Q: What does vdW-DF2 give for tetragonal Nb<sub>3</sub>Au<sub>2</sub> intermetallic (I4/mmm, no. 139) (+3% uniaxial strain parallel to [001])?
A: The computed band gap is 0.00 eV.

Q: What does SG4 give for monoclinic V<sub>2</sub>PdAsTe (P2<sub>1</sub>/m, no. 11)?
A: The density of states within about 0.2 eV of the Fermi level is 0.783 states/eV per atom.

Task: estimate the SevenNet-l3i5 (machine-learned potential) result for Pd2Sn3 (P63/mmc) (remark: without LO-TO splitting).
Answer: highest zone-center phonon 147 cm-1

Q: What does rev-vdW-DF2 give for trigonal Ga<sub>2</sub>ZnGeO<sub>6</sub> (P-3m1, no. 164)?
A: The formation energy is -1.73 eV/atom.

Q: What does r2SCAN0 give for chalcopyrite zinc germanium arsenide (pressure: 2 GPa)?
A: The computed smallest direct gap is 1.974 eV.
Experimentally, ZnGeAs2 (chalcopyrite, I-42d) at ambient pressure has a band gap of 1.15 eV (300 K).

Q: What does DFT (r2SCAN) give for trigonal Rh<sub>3</sub>NiGa<sub>2</sub> intermetallic (P-3m1, no. 164) (-1% uniaxial strain parallel to [1-100])?
A: The density of states within about 0.2 eV of the Fermi level is 0.512 states/eV per atom, the spin polarisation near the Fermi level is -63.50 %, the largest spin moment on one atom is 1.010 μB, the energy relative to the unstrained cell is 1.181 meV/atom and the uniaxial stress, positive in tension is -2.531 GPa.

Task: estimate the hybrid DFT (HSE06) result for triclinic SnZnCu<sub>2</sub>S<sub>2</sub>Se<sub>2</sub> (P1, no. 1).
Answer: computed band gap 1.06 eV

Task: estimate the CHGNet 0.3.0 (machine-learned potential) result for CdMnOS (P4/nmm) (remark: not the ground state; without LO-TO splitting).
Answer: highest zone-center phonon 462 cm-1

Task: estimate the DFT (r2SCAN) result for orthorhombic HfSi<sub>2</sub>O<sub>6</sub> (C222, no. 21).
Answer: lattice constant a 5.164 Å, lattice constant b 9.816 Å, lattice constant c 5.967 Å, density 3.630 g/cm³, mean distance to the nearest neighbour 1.649 Å and shortest distance from O to its first shell of neighbours 1.612 Å

Q: What does GW (G₀W₀@r2SCAN) give for hexagonal GaBN<sub>2</sub> (P-6m2, no. 187) (pressure: 3 GPa)?
A: The computed smallest direct gap is 3.174 eV.

Q: What does vdW-DF2 give for hexagonal strontium copper zinc antimonide (Sr<sub>2</sub>CuZn<sub>2</sub>Sb<sub>3</sub>) (P6<sub>3</sub>/mmc, no. 194)?
A: The computed band gap is 0.00 eV.

Task: estimate the rVV10 result for monoclinic C<sub>10</sub>H<sub>2</sub>I<sub>2</sub>O<sub>2</sub>S<sub>2</sub> (P2<sub>1</sub>/c, no. 14) (pressure: 1.5 GPa).
Answer: lowest optical phonon at the zone centre (negative if imaginary) 12.88 cm⁻¹